Simulation summary

At the r²SCAN with a full core hole level, an O atom (neighbours Zn at 1.90 Å (which has 4 O), Zn at 1.95 Å (4 O), In at 2.09 Å (5 O), Zn at 2.09 Å (5 O); 3.29 Å from the defect) at an O vacancy (charge 0; the missing O was bonded to 1 In, 1 Ga and 1 Zn; nearest metals Ga at 1.6 Å, In at 2.4 Å, Zn at 2.5 Å, Zn at 2.8 Å and In at 3.0 Å) in amorphous InGaZnO4 (cooled at 270 K/ps) (1 eV broadening, energy scale calibrated to ZnO's measured peak) (remark: such values missed their lab check; a learned potential made the glass; it may ionize in a larger cell) shows an onset of the O K-edge absorption (where the cross-section reaches 0.25 Mb) of 531.70 eV, a centroid of the O K-edge absorption (over 528 to 548 eV) of 538.98 eV, a peak energy of the O K-edge absorption (1st of 4 peaks) of 534.3 eV, a peak energy of the O K-edge absorption (2nd of 4 peaks) of 536.3 eV, a peak energy of the O K-edge absorption (3rd of 4 peaks) of 539.5 eV and a peak energy of the O K-edge absorption (4th of 4 peaks) of 545.3 eV. At the r²SCAN with half a core hole level, an O atom (neighbours Ga at 1.84 Å (which has 4 O), Zn at 1.91 Å (4 O), Ga at 1.94 Å (5 O)) in a-GaZnO (Ga:Zn = 1:2) (quenched structure 4, no defects, broadening of 1 eV, energy axis shifted so the ZnO peak matches experiment) (remark: such values missed their lab check; a learned potential made the glass) shows an onset of the O K-edge absorption (where the cross-section reaches 0.25 Mb) of 532.70 eV, a centroid of the O K-edge absorption (over 528 to 548 eV) of 539.17 eV, a peak energy of the O K-edge absorption (1st of 2 peaks) of 536.4 eV and a peak energy of the O K-edge absorption (2nd of 2 peaks) of 540.8 eV. At the r²SCAN with half a core hole level, an O atom (of a hydroxyl; neighbours Ga at 1.84 Å (which has 4 O), In at 2.15 Å (6 O); H at 0.987 Å; 0.99 Å from the defect) at interstitial H (charge +1; as a hydroxyl; nearest metals Ga at 2.2 Å, Ga at 2.5 Å, In at 2.6 Å, Ga at 2.8 Å and Ga at 3.0 Å) in a-InGaO (In:Ga = 1:5) (broadened by 1 eV, energy scale aligned to the experimental peak of ZnO) (remark: such values missed their lab check; a learned potential made the glass) shows an onset of the O K-edge absorption (where the cross-section reaches 0.25 Mb) of 534.20 eV, a centroid of the O K-edge absorption (over 528 to 548 eV) of 540.54 eV, a peak energy of the O K-edge absorption (1st of 3 peaks) of 535.8 eV, a peak energy of the O K-edge absorption (2nd of 3 peaks) of 540.3 eV and a peak energy of the O K-edge absorption (3rd of 3 peaks) of 546.8 eV.